Computed values

crystal, symmetry, system, functional, formation energy [eV]
monoclinic TaNb7AsP7, "P2, #3", "neutral arsenic-on-niobium antisite defect (As_Nb) (site 3 of 5), 32-atom cell, from the pure elements", PET-OMat-S (machine-learned potential), 3.60